First-principles data

SnSe2 (R3m) (at 0.5 GPa) was studied in vdW-DF-cx, where its density of states within about 0.2 eV of the Fermi energy equals 0.408 states/eV per atom and its Fermi velocity averaged over the Fermi surface equals 6.543 10⁵ m/s.